DFT results

1. Bi$_{3}$SbTe$_{6}$ (R$\bar{3}$m, no. 166), W in an interstitial position, chemically ordered alloy: DD-RSH-CAM nearest-neighbor W-Te distance (charge state +3) 2.81 Å, nearest-neighbor W-Sb distance (charge state +2) 2.74 Å, nearest-neighbor W-Sb distance (charge state +1) 2.70 Å, nearest-neighbor W-Sb distance (charge state 0) 2.67 Å